First-principles data

Task: estimate the r²SCAN+rVV10 result for layered hexagonal (held flat) GaN (clamped to the wurtzite phase's (0001) plane at -2% biaxial strain) (remark: not checked against measurements).
Answer: unit-cell dimension a 3.113 Å and c lattice parameter 5.287 Å

Q: What does r²SCAN-D4/SMD//B3LYP-D4 give for the aqueous cleavage of the Sc-O bond of Sc(OH)2(H2O)-OSc(OH)2(H2O) (a cluster model of Sc2O3) by H3PO4 (3 further explicit waters, etchant at 1 mol/L, a path on which the metal first binds the new group) (remark: this method missed its lab check; the change with temperature is unreliable; the metal has fewer neighbors than in many solids, so may react far more easily than its film; the metal may hold too few waters; ωB97M-V's barriers on metals are below measured ones; forms with a further bridge, which can be much lower, were left out)?
A: The log10 of the pseudo-first-order Eyring rate constant per bond in s⁻¹ at 80 °C and 1 mol/L etchant is 5.4 and the log10 of the pseudo-first-order Eyring rate constant per bond in s⁻¹ at 160 °C and 1 mol/L etchant is 6.6.